[HSE06] Ti4VPd3 (P4/mmm), (110) facet, film thickness 8.1 Å: density of states within about 0.2 eV of the Fermi energy = 0.696 states/eV per atom
[HSE06] InAl3P2As2 (Cm), (010) facet, film thickness 4.0 Å: calculated Eg = 2.72 eV
[LDA] NaLiZnO2 (C2/m), (100) facet, film thickness 15.8 Å: ionization energy = 4.32 eV
[HSE12s] KAsSeO6 (P312), (11-20) facet, film thickness 9.7 Å: calculated lowest direct bandgap = 4.601 eV
[HSE06] L12 TiRh3, W_{Ti}, 1 in every 8 substituted: density of states within about 0.4 eV of the Fermi energy = 0.493 states/eV per atom
[HSE06] Hg3Zn3Se2Te4 (Cm), Se_{Te}[0] (next to 3 Hg and 1 Zn), relative to the pure elements, supercell of 36 atoms (remark: doubtful: it includes the strain energy of another functional's geometry): E_f = -0.24 eV
[BEEF-vdW] MnFeNiGa (F-43m), Hg substituting for Ga, 1 in 8 (remark: doubtful): density of states within about 0.4 eV of the Fermi energy = 0.818 states/eV per atom, spin polarisation near the Fermi level = 43.43 %, total magnetization of the cell = 31.76 Bohr magnetons
[rMGGAC] CaPdAs2 (P21/m): density of states within about 0.4 eV of the Fermi energy = 0.335 states/eV per atom
[PBEsol] Nb2FeB2 (P4/mbm), B_{i}[0], 30-atom simulation cell: maximum atomic displacement in the host lattice = 0.214 Å
[r2SCAN] PdCo3SiGe3 (Cm), In_{Pd}, 1 in every 4 substituted: density of states within about 0.4 eV of the Fermi energy = 0.517 states/eV per atom
[r²SCAN+SOC] La2Pt4AlGe3 (P-4m2), V_{La}[0], relative to the pure elements, supercell of 30 atoms (remark: doubtful: it includes the strain energy of another functional's geometry): E_f = 4.63 eV
[PBEsol] MgYAu2 (P63/mmc), In_{Mg}, 1 in every 8 substituted: density of states within about 0.4 eV of the Fermi energy = 0.523 states/eV per atom
[PBEsol] FeCo7 (P-6m2): mean atomic volume = 10.5 A^3/atom
[optB86b-vdW] CuTaNbSb3 (I212121): density of states within about 0.4 eV of the Fermi energy = 0.563 states/eV per atom
[PBEsol] skutterudite BaFe4Sb12, Os_{Fe}, 1 in every 8 substituted: density of states within about 0.4 eV of the Fermi energy = 0.716 states/eV per atom, spin polarisation near the Fermi level = -41.80 %, total magnetization of the cell = 3.484 Bohr magnetons, max. atomic spin moment ms = 0.616 Bohr magnetons
[SCAN] RuAl2 (I4/mmm), (101) facet, film thickness 14.6 Å: work function = 4.40 eV